SCAN predicts that WC-type NbN [P6̄m2] has an electronic density of states near the Fermi level (within about 0.2 eV) of 0.092 states/eV per atom. PBE gives Ti₂VSe₃Te₃ [P3m1] an electronic density of states near the Fermi level (within about 0.2 eV) of 0.501 states/eV per atom, a spin polarization near E_F of 28.73 % and a maximum local spin moment of 1.522 μ_B. PBEsol gives TaC [P63mc] (on the lattice of TaN) an electronic density of states near the Fermi level (within about 0.2 eV) of 0.745 states/eV per atom and an average Fermi velocity of 3.924 10⁵ m/s. Experiment gives InP (F-43m) a shear modulus of 33 GPa and a Young's modulus of 89 GPa. LDA predicts that rock salt InP has an electronic density of states near the Fermi level (within about 0.2 eV) of 0.537 states/eV per atom, an average Fermi velocity of 7.490 10⁵ m/s, a G_H of 41.17 GPa, an E_VRH of 107.0 GPa, a C11 of 178.5 GPa and a C12 of 43.84 GPa. WC gives HfTi₃Si₄ [Pm] (ε_[100] = -1.5%, uniaxial) an electronic density of states near the Fermi level (within about 0.2 eV) of 0.277 states/eV per atom. SCAN gives BaSrZrNbO6 [F-43m] an electronic density of states near the Fermi level (within about 0.2 eV) of 0.217 states/eV per atom. PBE gives Pt2Cu3 [R-3m] (+2% biaxial strain in the (11-20) plane, other dimensions held) an electronic density of states near the Fermi level (within about 0.2 eV) of 0.506 states/eV per atom and a strain energy per atom of 10.84 meV/atom. GFN1-xTB (tight binding) predicts that NbSi₄C₅ [I4̄m2] (ε_[001] = +1%, uniaxial) has an electronic density of states near the Fermi level (within about 0.2 eV) of 0.443 states/eV per atom, a strain energy per atom of 0.624 meV/atom and a uniaxial tensile stress (negative in compression) of 1.997 GPa. r2SCAN gives La₂MnAlO₆ [P4/mmm] (at p = 8 GPa) an electronic density of states near the Fermi level (within about 0.2 eV) of 0.079 states/eV per atom, a spin polarization near E_F of 73.39 % and a maximum local spin moment of 3.234 μ_B. PBE gives MnAu₂Al [Fm3̄m] an electronic density of states near the Fermi level (within about 0.2 eV) of 0.386 states/eV per atom, an average Fermi velocity of 8.187 10⁵ m/s, a spin polarization near E_F of -27.18 % and a maximum local spin moment of 3.765 μ_B. r2SCAN predicts that InBSb₂ [R3m] has an electronic density of states near the Fermi level (within about 0.2 eV) of 0.152 states/eV per atom and an average Fermi velocity of 4.405 10⁵ m/s. LDA predicts that CdSnSSe [P4/mmm] has an electronic density of states near the Fermi level (within about 0.2 eV) of 0.187 states/eV per atom and an average Fermi velocity of 7.347 10⁵ m/s. PBE predicts that TaAs [P-6m2] has an electronic density of states near the Fermi level (within about 0.2 eV) of 0.140 states/eV per atom. PBE+D3(BJ) predicts that TaMoSSe₃ [P3m1] (-0.5% isotropic strain within the (0001) plane) has an electronic density of states near the Fermi level (within about 0.2 eV) of 0.442 states/eV per atom, a strain energy per atom of 0.781 meV/atom and an average in-plane stress (tensile positive) of -1.133 GPa. PBEsol gives Cu₆AlGe [Pmm2] (+2% biaxial strain in (100), no Poisson relaxation) an electronic density of states near the Fermi level (within about 0.2 eV) of 0.287 states/eV per atom, a strain energy per atom of 9.680 meV/atom and an average in-plane stress (tensile positive) of 6.050 GPa. PBE gives Ti3C2 MXene [P63/mmc] (at 8 GPa) (remark: doubtful) an electronic density of states near the Fermi level (within about 0.2 eV) of 0.277 states/eV per atom.